DFT results

LAK run on MgCd₅S₄TeSe in #8 finished: calculated energy band gap = 1.33 eV
DD-PBE0 run on AgBC4P2N2 in Cmm2 finished: calculated energy band gap = 5.51 eV
DFT-PBEsol run on Ca₂Mg₂AsS₂Cl in #44, on the lattice of Ca2Mg2AsSe2Cl finished: calculated energy band gap = 1.47 eV
DFT-r2SCAN run on BaMgC₂O₆ in #148 finished: calculated energy band gap = 4.96 eV
evGW@r²SCAN run on SeOF₂ in #29, at 8 GPa finished: calculated energy band gap = 6.39 eV
DFT-HSE06 run on V₆Pd₂CuAu in #38 finished: calculated energy band gap = 0.00 eV
DFT-HSE06 run on K₂CdSnBi₂ in #156 finished: calculated energy band gap = 0.00 eV
DFT-HSE06 run on Y₂Co₂RhGe in #12 finished: calculated energy band gap = 0.00 eV
DFT-HSE06 run on Ga2AlB2P5 in R3m, on the lattice of Ga2AlB2As5 finished: calculated energy band gap = 1.44 eV
DFT (LDA) run on In₆AlP₆Sb in #160 finished: calculated energy band gap = 0.00 eV
HSE12s run on Si₂S₃O in #5, +3% biaxial strain in the (010) plane, other dimensions held finished: calculated energy band gap = 4.55 eV
r²SCAN0 run on YBiO4 in P2/c finished: calculated energy band gap = 3.17 eV
PBEsol+DMFT run on CsCl-type RhIn in #221, -2% biaxial strain in the (001) plane finished: calculated energy band gap = 0.00 eV
DFT (LDA) run on PtPd2Mg in P4/mmm finished: calculated energy band gap = 0.00 eV
DFT-HSE06 run on RhNiAg₄ in #47, on the lattice of RhPdAg4 finished: calculated energy band gap = 0.00 eV
DFT-HSE06 run on MgHfIrIn in #216 finished: calculated energy band gap = 1.20 eV